DFT results

amorphous Ga-Zn oxide (Ga:Zn = 1:2), Ga atom (bonded to 4 O at 1.80 to 1.87 Å) (the 2nd highest in coupling of 3 such), defect-free, quenched sample 2 | r2SCAN meta-GGA (remark: such values missed their lab check; a learned potential made the glass) | NQCC C_Q for Ga-71 -9.3 MHz | η (EFG) 0.49
a-InGaZnO4, Ga atom (bonded to 4 O; 3.15 Å from the defect) at interstitial H (charge -1; as H on metal; nearest metals Zn at 1.8 Å, In at 2.0 Å, Ga at 2.8 Å, Ga at 3.1 Å and In at 3.2 Å) | LAK on r²SCAN geometries (remark: such values missed their lab check; a learned potential made the glass; usually not the lowest form at this charge) | NQCC C_Q for Ga-71 8.1 MHz